PBE0-D3(BJ)/SMD//B3LYP-D4 gives HF2⁻-induced Si–Si cleavage of Si(OH)3-SiH(SiH3)2 in water (cluster model for Si) (with 3 extra explicit water molecules and 1 M etchant, via an associative route) (remark: this method missed its lab check) a Gibbs free energy of the reactant complex relative to the separated reactants at 25 °C of 5.6 kJ mol⁻¹, a free energy of the Si–F bond-forming transition state TS1 relative to the isolated reactants at 25 °C of 50.5 kJ mol⁻¹, a ΔG of the first intermediate (adduct) vs. separated reactants at 25 °C of 28.2 kJ mol⁻¹, a free energy of the second transition state (Si–Si bond breaking) with respect to the isolated reactants at 25 °C of 48.6 kJ mol⁻¹, a free energy of intermediate 2, with the bond cleaved and a new group on the centre, relative to the isolated reactants at 25 °C of 6.9 kJ mol⁻¹ and a G_rel of the 3rd TS (H transfer, T = 25 °C, zero at separated reactants) of 19.3 kJ mol⁻¹. PBEsol on HSE06 geometries predicts that a defect pair of an Al dopant on a Hf site and a W dopant on a Hf site (AlHf–WHf) in monoclinic HfO2 (charge -2, spin 3/2, about C1 symmetry, nucleus: O with 2 Hf at 2.04 to 2.13 Å and 1 W at 2.16 Å, 2.16 Å from the atom with the most spin) has an isotropic hyperfine parameter a for ¹⁷O of 2.52 MHz, a ¹⁷O dipolar hyperfine coupling T (A∥ = a_iso + 2T) of 1.11 MHz, a ¹⁷O quadrupolar coupling constant CQ of -2.39 MHz and a spin density integrated over the atom's Voronoi cell of 0.075 electrons. rev-vdW-DF2 predicts that an ordered monolayer of the aminosilane C8H21NSi (O-H* + R-SiMe2(NMe2) → O-SiMe2R* + HNMe2, R = butyl) on 4H-SiC(0001), with one OH on each top Si atom (remark: not checked against measurements; on the hexagonally stacked one of this polytype's two terraces; a small difference, which magnifies errors) has an energy change per molecule added on taking the packing density from 2.04 to 2.44 per nm² (negative if energy is released) of 0.6 eV. optB88-vdW//rev-vdW-DF2 gives the reaction Ni(CH3NC(CH3)NCH2)* → Ni* + CH3NC(CH3)NCH2* on Ni/Si-terminated NiSi(010) (axes b < a < c) (remark: this method puts whole depositions too far uphill) a reaction energy with each species adsorbed separately of -0.05 eV. binary-encounter-Bethe (BEB) theory on G0W0 levels//ωB97X-D3(BJ) predicts that gaseous Zn(O2CH) (name: (formato)zinc) (remark: not checked against measurements) has a rate coefficient for ionization by electron impact (Maxwell–Boltzmann distribution, k_BT_e = 2 eV) of 2.5e-16 m³/s, a rate coefficient for ionization by electron impact (Maxwell–Boltzmann distribution, k_BT_e = 3 eV) of 1.7e-15 m³/s, a rate coefficient for ionization by electron impact (Maxwell–Boltzmann distribution, k_BT_e = 5 eV) of 1e-14 m³/s and a rate coefficient for ionization by electron impact (Maxwell–Boltzmann distribution, k_BT_e = 10 eV) of 5.1e-14 m³/s. GGA-PBEsol predicts that the band of the Si-O stretch of OH bonded to Si (mixed with the bend of OH bonded to Si; motion of the slab's own bonds; the lower in wavenumber of 2 such; one mode per cell) at the reacting site before the step O-Hf(C5H5)2Cl* + H2O → O-Hf(C5H5)2(OH)* + HCl (earlier: HfCp2Cl2 binds at O-H and loses Cl as HCl) on α-cristobalite SiO2(101) with 4.9 single silanols per nm² (1.6 nm² cell) (remark: not checked against measurements) has an IR intensity per cell from the dynamic dipole normal to the surface of 24 km/mol. PW6B95-D3(BJ)//ωB97X-D3(BJ) gives the product complex of the gas-phase protolysis Ru(dmpd)2 + HI → Ru(dmpd)I + Hdmpd (singlet; Hdmpd: 2,4-dimethyl-1,3-pentadiene, dmpd: 2,4-dimethylpentadienyl) (remark: not checked against measurements) a 298 K enthalpy referenced to the isolated reactants of -99.1 kJ mol⁻¹. r²SCAN gives an O atom (bonded to 1 In and 2 Ga at 1.82 to 2.14 Å) in amorphous indium-gallium oxide (3:1 In:Ga) (defect-free quenched configuration #8) (remark: such values missed their lab check; a learned potential made the glass) a nuclear quadrupole coupling constant C_Q of ¹⁷O of 5.84 MHz and an electric field gradient asymmetry parameter of 0.46. HSE06 on r2SCAN+rVV10 geometries predicts that polar orthorhombic (Pca21) HfO2 with La on 6.25% of the cation sites and Nb on 6.25% of the cation sites ((001) film at +2% biaxial strain, one quasi-random Hf28La2Nb2O64 cell, uniform polarization reversal with oxygen crossing the cation planes, through Pbcm) (remark: not checked against measurements) has a ferroelectric switching barrier of 199.2 meV per formula unit. HSE gives an O vacancy near the interface of Hf0.5Zr0.5O2 on SiO2 on Si(001) (0.1 Å into the amorphous SiO2 from interface 2, the first interface of SiO2 with Hf0.5Zr0.5O2, at a site bonded to 1 Hf + 1 Si + 1 Zr) (remark: one site in one model; this method missed its lab check) a Fermi energy relative to the Si VBM at which charge states +1 and 0 are equally stable of 1.02 eV, an Ec − E(+1/0), Si of 0.11 eV, a (+1/0) charge transition level above the VBM of amorphous SiO2 of 4.50 eV, an energy from the +1/0 transition level up to the amorphous SiO2 CBM of 2.97 eV, a (+1/0) charge transition level above the VBM of amorphous Hf0.5Zr0.5O2 of 4.12 eV and an energy from the +1/0 transition level up to the amorphous Hf0.5Zr0.5O2 CBM of 1.19 eV. r2SCAN with HSE06 band edges predicts that a Zn dopant on a W site (ZnW) in monoclinic O3 W1 (No. 14) (under the most favourable growth conditions for the dopant, Δμ_Zn = -2.5 eV and Δμ_W = -5.96 eV relative to the elemental phases) (remark: not checked against measurements) has an E_f(q = +1, EF = E_VBM) of 3.71 eV, an E_f(q = -1, EF = E_VBM) of 6.76 eV and an E_f(q = -4, EF = E_VBM) of 11.92 eV. harmonic transition-state theory on optB88-vdW//rev-vdW-DF2 gives the reaction HCOOH* → HCO* + OH* on Ir(211) precovered with 12.8 F per nm² (1.09 nm² cell) (remark: the same calculation in rev-vdW-DF2 missed its lab check on clean surfaces' barriers; the barrier may be too high, as the path starts above the reactants' lowest state; the layer rearranges into a higher form than its reference, and a lower one may exist) a 200 °C forward rate constant, log10(k/s⁻¹) of -7.8, a 300 °C forward rate constant, log10(k/s⁻¹) of -4.3, a 400 °C forward rate constant, log10(k/s⁻¹) of -1.9 and a log10 of the reactive uptake coefficient at 300 °C, excluding site blocking by the layer of -11.7. HSE predicts that C on Si's site next to a vacancy of Ge in zinc-blende SiGe (F-43m) (an ordered alloy, net spin 0 μB at charge 0 and 1 μB at charge -1) (remark: the same atoms are lower as another defect; the spin is unsure; may be a broken-symmetry spin state) has a (0/1-) thermodynamic transition level above the valence band edge of 0.42 eV and a (0/1-) thermodynamic transition level below the conduction band edge of 0.67 eV. PBEsol ΔSCF on r2SCAN+rVV10 geometries gives an O atom (bonded to C; one of 3 alike) of intact adsorbed Co(CO)3(NO) on bare Rh(111) slab (coverage = 1.01/nm2) (remark: its lab check passed, but had no case like this; at best metastable, as a reacted form is lower) an O 1s binding energy (referenced to the Fermi level, calibrated to one measured line) of 531.32 eV. HSEsol gives Ta on Zr's site next to Y on Zr's site in monoclinic ZrO2 (P21/c) (in its lowest form at each charge) (remark: the supercell may bias an open shell's anisotropy; not checked against measurements) a change in formation energy per unit tensile biaxial strain in the (001) plane for charge state -1 with the Fermi level at the valence band maximum of -88 meV/% and a rate of change of formation energy with axial tensile strain, stress applied along [100] only, charge -1, electron chemical potential at the valence band maximum of -73 meV/%. HSE predicts that a substitutional Ru impurity (RuC) in cubic C (No. 227) (charge +1, spin 1/2, about D2d symmetry, nucleus: C with 3 C at 1.51 to 1.52 Å and 1 Ru at 1.82 Å, 1.82 Å from the atom with the most spin, mean of 4 alike) has an isotropic ¹³C hyperfine coupling constant of -14.1 MHz, an anisotropic ¹³C HFC A_aniso (A∥ = A_iso + 2A_aniso) of 1.35 MHz, a spin density integrated over the atom's Voronoi cell of 0.005 electrons, a net s-electron spin within the atom's projector augmented-wave sphere of -0.002 electrons and a p-orbital spin population in the atom's PAW sphere of -0.010 electrons. r2SCAN with half a core hole gives an O atom (neighbours Ga at 1.95 Å (which has 4 O), Ga at 1.95 Å (4 O), In at 2.25 Å (5 O), Zn at 2.32 Å (4 O); 1.58 Å from the defect) at an O vacancy (charge +2; the missing O was bonded to 1 In, 1 Ga and 1 Zn; nearest metals Ga at 1.9 Å, Zn at 2.1 Å, In at 3.0 Å, In at 3.1 Å and In at 3.4 Å) in a-InGaZnO (In:Ga:Zn = 1:2:1) (remark: such values missed their lab check; a learned potential made the glass; the structure isn't a minimum in HSE06; includes a lasting rearrangement of the glass) an O K-edge onset energy relative to that of the same atom in the defect-free cell of 0.27 eV and an O K-edge XAS spectral centroid relative to that of the same atom in the absence of the defect of -0.45 eV. PBEsol on r2SCAN+rVV10 geometries gives a freestanding (111) film of cubic-phase CeO2 (fluorite, space group Fm-3m) with a thickness of 5 cation layers (HF coverage of 3 per 51 Å² on each side) (remark: not checked against measurements; sensitive to the arrangement of H) an unsigned vacuum potential jump ΔV_vac between opposite faces of 0.00 eV. rev-vdW-DF2 predicts that Re_6 cluster on the clean AlN(10-10) surface (prior to any reaction with the substrate) (remark: the same calculation in r2SCAN+rVV10 missed its lab check; a larger cell may hold a lower, longer shape; the flat form isn't level) has an E(heaped or upright) − E(flat-lying) of 0.79 eV. r2SCAN ΔSCF on HSE06 geometries predicts that a Si atom (bonded to 1 H at 1.47 Å, 1 O at 1.78 Å and 2 C at 1.85 Å; 0.7 Å from the defect's centre; 0.1 Å into the 4H-SiC from the interface) at a Si dangling bond (backed by three C) with added H (charge +1; spin moment 1 μB; 0.5 Å into the amorphous SiO2 from the interface) in a stack of 4H-SiC(1-100) with an overlayer of SiO2 (remark: atoms' shifts narrowly missed their lab check; one small model of the interface; the mean of any spin-split line; the defect has rebonded away from its first site; the frozen core made Si's shifts 12% too large in test molecules) has a Si 2p XPS chemical shift from the mean binding energy in the defect-free 4H-SiC interior of 1.66 eV. HSE06 on r2SCAN+rVV10 geometries predicts that a free-standing (010) film of 6 cation layers cut from polar orthorhombic (Pca21) Hf0.5Zr0.5O2 (polar axis c, Hf and Zr in alternate planes, with 3 H2O taken up on each face per 27 Å² cell) (remark: this method missed its lab check; some molecules are loosely bound and turn easily; sensitive to the arrangement of H; the k-mesh can miss a band edge) has an IP (bulk VBM, higher-vacuum-level side) of 7.21 eV and an ionization energy (IE) from the bulk VBM to the lower of the two faces' vacuum levels of 7.15 eV. HSE06 on r2SCAN geometries gives the nearest metal to an H on metal at an O vacancy holding one H (charge -1; with two electrons trapped on metals) in a-InGaZnO (In:Ga:Zn = 1:3:2) (remark: such values missed their lab check; a learned potential made the glass; some sites may ionize in a larger cell; some sites include a lasting rearrangement of the glass; most sites are probably less stable than at charge +1) a magnitude of the ⁷¹Ga quadrupole coupling constant C_Q, averaged over 15 sites where the metal is Ga of 20.4 MHz, a lowest gallium-71 quadrupolar coupling magnitude C_Q across 15 sites where the atom is gallium of 9.1 MHz, a ⁷¹Ga nuclear quadrupole coupling constant C_Q (largest absolute value, 15 sites with Ga in that position) of 32.8 MHz, a std. dev. (1σ) of abs(C_Q) for ⁷¹Ga over 15 sites where the atom is Ga of 7.7 MHz, a mean absolute ⁷¹Ga quadrupolar coupling constant C_Q for the 11 GaO_3H_1 sites of 22.2 MHz and a mean absolute ⁷¹Ga quadrupolar coupling constant C_Q for the 4 GaO_4H_1 sites of 15.5 MHz. RPBE//rev-vdW-DF2 gives the reaction C2* → 2 C* on Mo/Si-terminated tetragonal MoSi2(110) (remark: a much lower path may exist) an activation energy from the adsorbed reactant of 2.27 eV. harmonic transition-state theory on optB88-vdW//rev-vdW-DF2 gives the reaction AlCpI* → Al(Cp)* + I* on Al/Rh-terminated RhAl(110) (remark: the same calculation in rev-vdW-DF2 missed its lab check on barriers; an adsorbate's ring lies on the surface, and has nearly left its metal; the barrier may be far too high, as the path may not begin at the reactant's lowest pose) a 200 °C forward rate constant, log10(k/s⁻¹) of 10.7, a 300 °C forward rate constant, log10(k/s⁻¹) of 11.3 and a 400 °C forward rate constant, log10(k/s⁻¹) of 11.7.